Calculated properties

Within rMS-RPBEl, a neutral Al-site vacancy in calcium silver aluminum sulfide (CaAg$_{2}$AlS$_{4}$) (I-42m, tetragonal) (supercell size: 32 atoms) is found to have a density of states within about 0.4 eV of the Fermi level of 0.311 states/eV per atom.

Within DFT (r2SCAN), Ga substituting for Zn (12-fold site) in zirconium zinc nitride (Zr$_{3}$Zn$_{3}$N) (Fd-3m, cubic) (1/12 substitution) is found to have a density of states within about 0.4 eV of the Fermi level of 0.597 states/eV per atom.

WNi7 (P-6m2) was studied in r²SCAN+SOC (remark: doubtful: the average over energy may be far from the value at the Fermi level itself, and can even change the other way), where its density of states within about 0.4 eV of the Fermi level equals 1.234 states/eV per atom.

Within DFT-LDA, Pb substituting for Ti in titanium disilicide (TiSi$_{2}$) (P3$_{2}$12, trigonal) (1/9 substitution) is found to have a density of states within about 0.4 eV of the Fermi level of 0.410 states/eV per atom.

Neutral interstitial Y in intermetallic YCuIn$_{5}$ (P4/mmm, tetragonal) (supercell size: 28 atoms) was studied in AM05, where its density of states within about 0.4 eV of the Fermi level equals 0.400 states/eV per atom.

Within rSCAN, Ta$_{2}$Mo$_{2}$WCrN$_{6}$ (Cm, monoclinic) is found to have a density of states within about 0.4 eV of the Fermi level of 0.393 states/eV per atom.

Within vdW-DF2, In substituting for Ge (next to 1 Ni, 3 Ru and 5 Ti) in titanium ruthenium nickel germanide (Ti$_{2}$RuNiGe$_{2}$) (Pmn2$_{1}$, orthorhombic) (1/8 substitution) is found to have a density of states within about 0.4 eV of the Fermi level of 0.724 states/eV per atom.

Within BEEF-vdW, a neutral Au-site vacancy (8-fold site) in intermetallic Au$_{4}$AgZn$_{2}$Al (R-3m, rhombohedral) (supercell size: 32 atoms) is found to have a density of states within about 0.4 eV of the Fermi level of 0.277 states/eV per atom.